Within RPBE//r2SCAN+rVV10, the etch step (*O)SiF3 + HCl(g) → *OH + SiClF3(g) (HCl breaking the last Si-O back bond; once the site has reacted with 2 HF) on a-SiO2 with a free-OH surface coverage of 1.4 groups/nm² (at the Si that starts bonded to F at 1.56, F at 1.57, F at 1.58 and O at 1.59 Å, whose 1.59 Å bond breaks, 1.45 nm² cell) (remark: r2SCAN+rVV10 missed its lab check on barriers; one patch of a glass that a learned potential made; one site of one small amorphous model; the surface is metastable, as it has a lower form) is found to have an energy barrier from the adsorbed reactants to the transition state of 1.61 eV, a transition-state energy minus the sum of the isolated reactant energies of 1.65 eV, a reverse barrier from the adsorbed products of 1.24 eV and an effective barrier (largest energy rise from an earlier to a later state along the pathway, including desorption) of 1.65 eV.